We ran HSE06 hybrid DFT on Cu$_4$In$_2$Al$_2$S$_6$TeSe in P1, no. 1 and found that its mixing energy relative to Cu$_2$InAlS$_3$Se and Cu$_2$InAlS$_3$Te in the P1 structure is 2.914 meV atom⁻¹.